DFT results

vdW-DF3-opt2 run on Al4GaInN6 (Cm, #8) (remark: doubtful) finished: hole mass (harmonic mean over directions) = 0.859 m_e